Simulation summary

BCuF4 (Pbca) | r2SCAN+rVV10 | V/N: 11.2 Å^3/atom
BBeN4NdSi (P31c) | r²SCAN | V/N: 10.9 Å^3/atom
NaLi8Sb3 (P-3m1) | optB86b-vdW | V/N: 18.1 Å^3/atom
Bi10Cu11Sb2S23 (Pm) | r²SCAN | V/N: 22.6 Å^3/atom